Calculated properties

According to MACE-MPA-0 (machine-learned potential), Hg2Na2CSe (P-6m2, #187) has an energy of formation of 0.4 eV/atom. At the DFT (r2SCAN) level, Cd3Ca2As3 (P4mm, #99) shows an energy of formation of -0.5 eV/atom. At the TPSS level, Cs2PdAuF6 (Fm-3m) (remark: doubtful: it includes the strain energy of another functional's geometry) shows an energy of formation of -1.7 eV/atom. At the DFT (PBEsol) level, PbSi2C2Sn (P3m1, #156) shows an energy of formation of 0.5 eV/atom. According to PBE+U, Co2NiLa4O10 (I4/mmm, #139) has an energy of formation of -2.8 eV/atom. According to RPBE, Nb2TaBaO6 (Cm, #8) (remark: doubtful: it includes the strain energy of another functional's geometry) has an energy of formation of -2.0 eV/atom. According to DFT (PBEsol), a two-dimensional (2D) nanosheet of Pb3GeSe4 (remark: doubtful: it includes the strain energy of another functional's geometry) has an energy of formation of -0.1 eV/atom. According to DFT (PBEsol), Pb2SbNbO6 (P4/mmm) has an energy of formation of -1.6 eV/atom.